DFT results

Crystal; Symmetry; Method; Magnetic moment [μB/atom]
In4O11N2; P2/c; rev-vdW-DF2; 0.00